First-principles data

Ga₂GeTe (space group R3̄m) by r2SCAN → mean atomic volume 21.9 Å³/atom